Computed values

We ran LDA on Al7SnSe6S2 [Cm, No. 8] (middle one of the dopant pairs) (remark: doubtful: it includes the strain energy of another functional's geometry) and found that its pair interaction energy E_int (negative values indicate attraction) is -0.163 eV.
When GeSb2Se2Te2 [R-3m, No. 166] is calculated with MACE-MPA-0 (machine-learned potential), the elastic stiffness constant C44 is 10.43 GPa, the ν_VRH is 0.381, the polycrystalline longitudinal elastic wave velocity v_l is 3.083 km/s, the shear sound speed (polycrystalline) is 1.350 km/s and the Debye characteristic temperature from elastic data is 149.9 K.
We ran PBEsol on a (110)-oriented surface of NiCu2Al [F-43m, No. 216] (10.1-Å-thick slab) and found that its electron work function is 4.91 eV.
When a (10-10) film of GaAs (about 10 Å thick) is calculated with HSE06@PBE, the calculated minimum direct band gap is 1.650 eV.
When PdCoNi5AgIn4 [Pmm2] is calculated with LDA (remark: doubtful: it includes the strain energy of another functional's geometry), the formation energy referenced to the Pmm2 phases of PdNi6AgIn4 and PdCo6AgIn4 is 4.040 meV atom⁻¹.
We ran r²SCAN on a (110)-oriented surface of B1 silver chloride (9.6-Å-thick slab) and found that its electron affinity χ is 4.33 eV. In the lab, AgCl (Fm-3m) shows an electron affinity of 3 eV.
We ran MACE-MPA-0 (machine-learned potential) on ReSb4 [P-1, No. 2] and found that its atomic volume is 26.6 Å3/atom.
When a neutral Ir-site vacancy (V_Ir) (site 4 of 6) in Ti5MoIr6 [Pm, No. 6] (24-atom supercell, referenced to the pure elements) is calculated with r²SCAN, the formation energy is 2.32 eV.
When InScZnO4 [R3m, No. 160] is calculated with r²SCAN, the calculated energy gap is 2.36 eV.
We ran SevenNet-l3i5 (machine-learned potential) on a vanadium substitutional on Mo in NbMoSe4 [P-6m2, No. 187] (sublattice concentration 1/4) (remark: doubtful: it includes the strain energy of another functional's geometry) and found that its substitutional energy is -0.21 eV.
We ran BLYP on a (111)-oriented surface of alpha′-Ag3In [Pm-3m, No. 221] (9.8-Å-thick slab) and found that its average DOS within approximately ±0.2 eV of the Fermi level is 0.419 states/eV per atom.
We ran LAK on TaWSi4 [P-1, No. 2] and found that its average DOS within approximately ±0.4 eV of the Fermi level is 0.215 states/eV per atom.
When a (100)-oriented surface of Ti2GeSi3 [C2, No. 5] (6.3-Å-thick slab) is calculated with PBE, the average DOS within approximately ±0.2 eV of the Fermi level is 0.642 states/eV per atom.
We ran PBE on a N substitutional on O (N_O) in La2YAlO6 [R-3, No. 148] (with 8.33% nitrogen) and found that its lattice parameter a is 5.823 angstrom, its c-axis lattice parameter is 13.80 angstrom, its average nearest-neighbor distance at the doped site is 2.015 angstrom and its change in average atomic volume is 0.961 %.
When the (111) surface of PbF2 [Fm-3m] (17.0 Å film) is calculated with PBEsol, the calculated energy gap is 4.10 eV. Experiment gives bulk PbF2 (cubic, Fm-3m) a band gap of 5.0 eV.
We ran r²SCAN on a Sb substitutional on S (Sb_S) (next to 3 Nb) in NbMoS4 [P-6m2, No. 187] (with 25% antimony) and found that its average DOS within approximately ±0.4 eV of the Fermi level is 0.232 states/eV per atom.
We ran PBEsol on the (11-20) surface of AlB2N3 [P3m1] (8.2 Å film) and found that its ionisation energy is 5.32 eV.
We ran MS2 on a neutral Li-on-Au antisite (Li_Au) in Li3Au [Fm-3m, No. 225] (32-atom host supercell, Au-rich regime) (remark: doubtful: it includes the strain energy of another functional's geometry) and found that its formation energy is 2.03 eV.
We ran PET-OMAD-S (machine-learned potential) on a neutral C-on-P antisite in Nb4BCP2 [P-3m1] (32-atom cell, from the pure elements) and found that its formation energy is 2.43 eV.
When Nb3WC4 [Pm-3m] is calculated with PBEsol, the calculated energy gap is 0.00 eV.
We ran PBEsol on a Br substitutional on S (Br_S) in LaCuOS (lanthanum copper oxysulfide) [P4/nmm, No. 129] (sublattice concentration 1/8) and found that its lattice parameter a is 3.995 angstrom, its c-axis lattice parameter is 8.486 angstrom, its avg. dopant–NN distance (4 neighbors) is 3.093 angstrom and its change in average atomic volume is 4.287 %.
We ran rev-vdW-DF2 on a sheet of BN (boron nitride) [P-6m2, No. 187] (thickness of 2 layers) (remark: doubtful: two programs disagree under rev-vdW-DF2) and found that its average electron effective mass is 0.51 m₀.
We ran MACE-MPA-0 (machine-learned potential) on BiSi2NbO8 [I-4m2, No. 119] and found that its K_0 is 176 GPa.
When Cd2ZnS3 [P3m1, No. 156] is calculated with PBE, the lattice parameter a is 4.063 angstrom, the c-axis lattice parameter is 10.04 angstrom, the density is 4.472 g/cm3, the mean nearest-neighbour distance is 2.456 angstrom and the shortest interatomic contact is 2.348 angstrom.